Compound  Symmetry  Method  ΔEf [eV per atom]
orthorhombic Ba2InScSe5  #36  r2SCAN+rVV10  -1.86
orthorhombic Ag2RaS4Si  #23  r2SCAN  -1.04
monoclinic MnS3Zn2  #9  r2SCAN  -1.01
rhombohedral GaRh2Sc4Zn  #166  r2SCAN  -0.76
CsCl-type neptunium monotelluride  -  r2SCAN+rVV10  -1.22
triclinic AuNbV  #2  r2SCAN  -0.07
C14H15NO5  P-1  r2SCAN+rVV10  -0.32
orthorhombic CuHf2LaN4  #63  r2SCAN  -1.51
monoclinic Ag2Te3Ti  #11  r2SCAN+rVV10  -0.39
Rb2ReBr5Cl  I4mm  r2SCAN+rVV10  -1.29
rhombohedral Ba2NiRhZn6  #166  r2SCAN  -0.32
InAl2F9  P321  r2SCAN  -3.49
trigonal AgCdNaS2  #156  r2SCAN  -0.75
BeInPO4  Pna21  r2SCAN  -2.34
Am2Nb2O7  Cmc21  r2SCAN  -3.08
K2Dy2PaS6  C2/m  r2SCAN+rVV10  -2.11
tetragonal NbTa2V  #123  r2SCAN  0.01
hexagonal BiN2Sc3  #194  r2SCAN  -1.58
YPd6In5  Cmmm  r2SCAN  -0.66
cubic HOTm  #216  r2SCAN  -2.58
monoclinic EuLiLuSe3  #12  r2SCAN  -2.02
monoclinic Ba4In2Mg3  #12  r2SCAN  -0.27
orthorhombic Ca2PdSn6  #38  r2SCAN  -0.44
tetragonal Ca2MgNiSr  #123  r2SCAN  0.01
tetragonal CdGa4S8Zn  #81  r2SCAN  -0.86
Ce2ONCl  P3m1  r2SCAN  -2.71
hexagonal BiCuYb  #186  r2SCAN  -0.55
TiVGeN  P-3m1  r2SCAN  -1.05
monoclinic CoCrSi2  #4  r2SCAN  -0.27
orthorhombic SrScCmO4  #36  r2SCAN  -3.45
monoclinic BrN3Sr  #11  r2SCAN  -0.89
hexagonal AgCuGaMg3Y3  #174  r2SCAN  -0.36